formula  space group  system  functional  remark  result
Sn4Ge2S3Te3  Pm, no. 6  Sb-for-Te substitution (next to 6 Sn), 1 in 6  r2SCAN  -  energy of substitution 0.69 eV
(010) Ru2CuAl3 surface  Cmmm, no. 65  12.5 Å film  HSE06  doubtful: it includes the strain energy of another functional's geometry  E_surf 2.30 J m-2
V8Ga2C3N3  P-3m1, no. 164  B-for-C substitution (site 1 of 2), 11.1% B  HSE06  -  DOS within ~0.4 eV of EF 0.412 states/eV per atom
V5B2P  I4/mcm, no. 140  neutral interstitial H atom, 32-atom cell, from the pure elements  LDA  doubtful: it includes the strain energy of another functional's geometry  formation energy E_f -0.82 eV
(11-20) ZrFeSb surface  P63mc, no. 186  8.6 Å film  r2SCAN  -  DOS within ~0.2 eV of EF 0.606 states/eV per atom; near-EF spin polarization -10.44 %; largest local spin magnetic moment μ_spin 2.818 Bohr magnetons
Ga3BN2P2  P3m1, no. 156  -  PBEsol  -  DOS within ~0.4 eV of EF 0.071 states/eV per atom
Ge2Si3C3  Amm2  -  GFN1-xTB (tight binding)  -  DOS within ~0.4 eV of EF 0.096 states/eV per atom
Ag7HgAl4  C2/m  far pair  r2SCAN  -  cell length a 10.06 angstrom; unit-cell parameter c 7.703 angstrom; minimum Hg–Hg separation 5.033 angstrom
Mg2YPd3  P4/mmm  neutral Y vacancy, 24-atom cell, from the pure elements  r2SCAN+D3(BJ)  -  formation energy E_f 2.91 eV
Mn2Co8Al5In  P2/m, no. 10  -  HISS  -  magnetization M 1.06 μ_B/atom
PbHgZnS3  C2, no. 5  -  PET-OMAD-S+D3(BJ) (machine-learned potential)  -  volume 21.0 Å^3/atom
Ir3Zn2  R-3m  -  PET-OMAD-S (machine-learned potential)  -  lowest zone-center optical phonon frequency (negative if imaginary) 48.27 1/cm
Sn2BO3Cl  P321, no. 150  -  r2SCAN  -  volume 18.2 Å^3/atom
Ag2Zn2AlGaTe6  P1, no. 1  -  r2SCAN+D4+SOC  doubtful: it includes the strain energy of another functional's geometry  mixing energy relative to AgZnGaTe3 and AgZnAlTe3 in the Cm structure 0.285 meV atom⁻¹
CaY2Cu  P4/mmm, no. 123  neutral native Y interstitial, 32-atom cell  HISS  -  DOS within ~0.4 eV of EF 0.758 states/eV per atom
Sc2InS4  I41/amd, no. 141  -  mBEEF  -  DOS within ~0.4 eV of EF 0.361 states/eV per atom
GaAl4As3Sb2  I-4m2, no. 119  Ge-for-Al substitution (site 1 of 2), 1 in 20  MS0  -  calculated widest DOS gap near the Fermi level EF 0.998 eV; calculated HOMO-LUMO energy gap ΔEHL 0.000 eV
TiRuO3  P21/m, no. 11  -  PBEsol  -  volume 11.5 Å^3/atom
Bi2SeO6  Ccce  (110) surface, 10.7 Å film  r2SCAN  -  ionization potential 6.85 eV
(100) Rh5Ge3 surface  Pbam, no. 55  10.8 Å film  HSE06  -  DOS within ~0.2 eV of EF 0.430 states/eV per atom
In3Ga3Al2P8  P-4, no. 81  neutral antisite P on the Ga sublattice (site 2 of 2), 32-atom cell, from the pure elements  r2SCAN  -  formation energy E_f 2.96 eV
Ru9Ir5  P3m1, no. 156  -  PET-OMat-S (machine-learned potential)  -  Hill shear modulus 156.0 GPa; modulus of elasticity (Hill average) 400.6 GPa; C11 547.5 GPa; C12 182.7 GPa; C13 182.6 GPa; C33 595.9 GPa
Ta3Mo3C4  P4mm, no. 99  neutral Ta monovacancy (site 1 of 3), 40-atom cell  r2SCAN+SOC  -  DOS within ~0.4 eV of EF 0.437 states/eV per atom
avogadrite (potassium fluoroborate)  Pnma, no. 62  (100) facet, 13.0 Å film  r2SCAN+rVV10  doubtful  calculated min. direct gap 8.151 eV
zinc-blende CdSe  F-43m  Ti substituting for Cd, 1 in 16  PBEsol  -  energy of substitution 0.30 eV
Ca2MgPt4Ge3  C222, no. 21  -  HSE06  -  DOS within ~0.4 eV of EF 0.391 states/eV per atom
Ag2SnSe3  Fdd2, no. 43  Mn-for-Ag substitution (site 1 of 3), 1 in 8  r2SCAN  doubtful: it includes the strain energy of another functional's geometry  energy of substitution -0.65 eV
TaNb2C2  R-3m  Mo substituting for Nb, 1 in 14  PBEsol  -  DOS within ~0.4 eV of EF 0.423 states/eV per atom
HfTaC2  P4/nmm, no. 129  -  r2SCAN-L  -  DOS within ~0.2 eV of EF 0.269 states/eV per atom
YRh3Sn2  P6mm, no. 183  Zn-for-Sn substitution, 1 in 12  r2SCAN  -  cell length a 5.670 angstrom; unit-cell parameter c 4.194 angstrom; ⟨d⟩ from the doped site to its 6 NNs 2.635 angstrom; per-atom volume change ΔV/V0 -0.925 %
MgPt3O8  R-3m  sheet, 1 layer  LDA  -  energy of cleavage 0.23 J m-2
LaScZn2  P4/mmm, no. 123  Ca-for-La substitution, 1 in 8  r2SCAN+D3(BJ)-ATM  -  DOS within ~0.4 eV of EF 0.814 states/eV per atom